Simulation summary

Q: What does r2SCAN molecular dynamics give for a struck Sb lattice atom in GaSb (F4̄3m) ([-0.08 -1 -0.75] knock-on in a 144-atom cell at 0 K, 4-fold coordinated by Ga, launched 33° from the vector to a bonded neighbour, initial line of flight passing 0.7 Å from the Sb atom 4.3 Å ahead)?
A: The peak kinetic energy of the most energetic secondary recoil for a primary recoil of 17.2 eV is 4.6 eV.